Computed values

## non-crystalline Al₂O₃ with 7.2 surface OH groups per square nanometer, H2 adsorbed on a full inhibitor layer of acetic acid (bound by AcOH + OH* → C2H3O2* + H2O; 5.4 per nm²), 1.11 nm² cell
rev-vdW-DF2//r2SCAN+rVV10 results
remark: r2SCAN+rVV10 missed its lab check on layers' densities and losses; one patch of a glass that a learned potential made; the reference surface relaxed to a lower form; the slab has a lower form
ΔE_ads for the molecularly adsorbed state (negative = stable): -0.09 eV

## 4H-SiC (space group P63mc), Al on Si's site next to interstitial F, 4H polytype, charge 0, Cs symmetry, local vibrational mode: the 2nd highest of 4, mostly of atoms other than the defect's F and Al, in a phonon gap
r2SCAN results
remark: its lab check passed, but had no case like this
vibrational frequency in the harmonic approximation: 706 cm^-1
harmonic frequency with ¹³C replacing one ¹²C atom 2.36 Å from the defect's Al: 691 cm^-1

## the gas-phase dissociative electron attachment e⁻ + InHMe2 → InHMe⁻ + CH3
PBE0-D3(BJ)//ωB97X-D3(BJ) results
remark: not checked against measurements
thermodynamic energy threshold E_thr at 0 K: 1.42 eV

## O vacancy in amorphous In–Ga–Zn–O with a cation ratio In:Ga:Zn of 3:2:1, 174-atom sample no. 7, Fermi level at the conduction band minimum, against ½O2
HSE06 results
remark: a learned potential made the glass; not checked against measurements
E_form (q = +2, most stable site): 2.23 eV
E_form (q = 0, most stable site): 2.46 eV

## gas-phase dissociative electron attachment e⁻ + SiH2(SMe2) → SiH(SMe2) + H⁻
B2GP-PLYP-D3(BJ)//ωB97X-D3(BJ) results
remark: not checked against measurements
thermodynamic energy threshold E_thr at 0 K: 2.65 eV

## amorphous In-Ga-Zn oxide (In:Ga:Zn = 1:3:6), O atom (bonded to 1 In, 1 Ga and 2 Zn; to 1 In, 1 Ga and 1 Zn without the defect; 3.45 Å from the defect) at interstitial H (charge +1; as a hydroxyl; nearest metals Zn at 2.5 Å, Zn at 2.5 Å, Zn at 2.5 Å, In at 2.6 Å and Zn at 3.1 Å)
LAK on r2SCAN geometries results
remark: such values missed their lab check; a learned potential made the glass
oxygen-17 quadrupolar coupling C_Q: 3.66 MHz

## the aqueous conversion of [Co(C3H4N2)(OH)(H2O)4]²⁺ (octahedral, singlet, ligand bound by 1 ring N, protonated at ring N) to [Co(C3H3N2)(H2O)5]²⁺ (octahedral, quintet, ligand bound by 1 ring N), balanced by liquid water; ligand, in any protonation state: pyrazole
ωB97M-V/SMD//B3LYP-D4 with no outer waters results
remark: not checked against measurements
standard Gibbs free energy change at 25 °C: 15.4 kJ mol⁻¹

## amorphous InGaO_x (In/Ga = 1/5), Ga atom (neighbours O at 1.88, 1.90, 1.90, 1.99 and 2.07 Å; nearest metal Ga at 2.91 Å; 3.92 Å from the defect) at an O vacancy (charge +1; the missing O was bonded to 3 Ga; nearest metals Ga at 1.5 Å, Ga at 1.9 Å, Ga at 2.1 Å, Ga at 3.2 Å and Ga at 3.5 Å)
r2SCAN results
remark: a learned potential made the glass; this form is never the stable one in HSE06
l = 0 component of the spin population in the atom's PAW augmentation sphere: 0.002 electrons
spin-up minus spin-down p occupancy of the atom's PAW sphere: 0.002 electrons
local d spin magnetization in the PAW sphere: 0.001 electrons

## amorphous InGaZnO4, O atom (neighbours Ga at 1.93 Å (which has 5 O), Zn at 2.15 Å (4 O), In at 2.23 Å (6 O), In at 2.23 Å (4 O); 2.47 Å from the defect) at an O vacancy (charge +2; the missing O was bonded to 1 In, 1 Ga and 1 Zn; nearest metals Ga at 2.1 Å, Zn at 2.1 Å, In at 2.5 Å, Ga at 3.0 Å and Zn at 3.4 Å), 1 eV broadening, energy scale calibrated to ZnO's measured peak
r2SCAN with half a core hole results
remark: such values missed their lab check; a learned potential made the glass
oxygen K-edge photoabsorption onset (defined by σ reaching 0.25 Mb): 531.64 eV
center of mass of the O K-edge XAS spectrum between 528 and 548 eV: 538.57 eV
O K-edge NEXAFS peak position (1st of 4): 533.3 eV
E_peak (O K-edge XAS, 2nd of 4 peaks): 535.3 eV
energy of the 3rd of 4 peaks in the O K-edge XAS spectrum: 539.9 eV
photon energy of the 4th of 4 absorption maxima at the oxygen K edge: 544.7 eV

## reaction Mo(N(CH3)2)2* + H* → Mo(N(CH3)2)* + HN(CH3)2* on Mo(321)
rev-vdW-DF2 results
remark: this method puts whole depositions too far uphill
reaction energy E_rxn, non-interacting separate adsorbates: 0.79 eV

## water-induced Si–O bond scission of Si(OCH₂CH₃)₃-OCH₂CH₃ in aqueous medium, 3 further explicit waters, in pure water, associative path
ωB97M-V/SMD//B3LYP-D4 results
remark: this method missed its lab check
Gibbs energy of activation at 25 °C taken as the largest increase from the reactants or any preceding minimum: 101.2 kJ mol⁻¹
log10(k_Eyring/s⁻¹) per bond at 25 °C in pure water: -4.9

## bare TiN(100) surface, ordered monolayer of the carboxylic acid C7H6O2 (R-COOH → RCOO* + ½ H2, R = phenyl)
r2SCAN+rVV10 on rev-vdW-DF2 geometries results
remark: not checked against measurements; a small difference, which magnifies errors
reaction energy ΔE_r per molecule inserted into the monolayer (from 3.20 to 3.74 molecules/nm², negative if downhill): -3.1 eV
reaction energy ΔE_r per molecule inserted into the monolayer (from 3.74 to 4.48 molecules/nm², negative if downhill): -3.1 eV

## gas-phase reaction SiH₂I₂ + HCOOH → SiH₂IOCHO + HI
transition-state theory with Eckart tunneling on CCSD(T)//ωB97X-D3(BJ) results
remark: the same calculation in ωB97M-V missed its lab check on rates; its basis overbinds saddles with such heavy atoms, so the barrier is probably too low
log10 of the bimolecular rate constant in cm³/(molecule·s) at 100 °C (high-pressure limit): -25.0
log10 of the bimolecular rate constant in cm³/(molecule·s) at 200 °C (high-pressure limit): -22.8
log10 of the bimolecular rate constant in cm³/(molecule·s) at 300 °C (high-pressure limit): -21.3
log10 of the bimolecular rate constant in cm³/(molecule·s) at 400 °C (high-pressure limit): -20.3

## *Ti(N(CH₃)₂)2Cl₂ + *AlH(CH₃)₂ → *Ti(N(CH₃)₂)2Cl + *AlH(CH₃)₂Cl on Al₃Ti(110) (Al-terminated)
optB88-vdW//rev-vdW-DF2 results
remark: the same calculation in rev-vdW-DF2 missed its lab check; the program warned about an electronic state
activation energy E_a (reference: reactants adsorbed separately): 0.56 eV

## Al (space group Fm-3m), jump of one solute Ru atom into a neighboring Al vacancy, 2.83 Å jump with fractional vector 0, 0.5, 0.5
r2SCAN results
remark: not checked against measurements
forward hop barrier: 1.93 eV

## gas-phase reaction Zr(OMe)4(OH2) → Zr(OMe)4 + H2O
a collision-limit estimate on PBE0-D3(BJ) results
remark: not checked against measurements
maximum possible log10 k∞ at 200 °C, k∞ in s⁻¹: 12.7